Simulation summary

O12TaY6 in R-3 was studied in HSE06 hybrid DFT, where its E_form equals -3.47 eV atom⁻¹.

A neutral hafnium-site vacancy (VHf) in ordered Hf0.5Zr0.5N in Pmmn (32-atom cell) was studied in r2SCAN+D3(BJ), where its density of electronic states g(E) within roughly 0.4 eV on either side of the Fermi level equals 0.260 states/eV per atom.

Within DFT (PBEsol), cobalt at the nickel position (CoNi) in Al3Ni in Pmmm (1 in 8) is found to have a density of electronic states g(E) within roughly 0.4 eV on either side of the Fermi level of 0.432 states/eV per atom.

Within r2SCAN meta-GGA, a (100) surface slab of ordered Hg0.5Zn0.5Se (about 11 Å thick ({10-10} on the underlying hexagonal axes)) is found to have an electron affinity of 4.48 eV.